First-principles data

Crystal & Space group & Method & E_f [eV per atom] \\
\hline
MnFeSn4 & I422 & r²SCAN & 0.07 \\
BiGeTe3 & P-31m & r2SCAN+rVV10 & -0.19 \\
cerium oxyselenide & P-3m1 & r²SCAN & -3.32 \\
BaGe2O5 & Cmce & r2SCAN+rVV10 & -2.32 \\
BaZrTeO6 & P312 & r²SCAN & -2.53 \\
RbSbB2O6 & Pmn21 & HSE06+D3 & -2.12 \\
V3Mo3Ge2 & R32 & r²SCAN & -0.36 \\
C6Te2F12 & P21/c & r2SCAN+rVV10 & -1.32 \\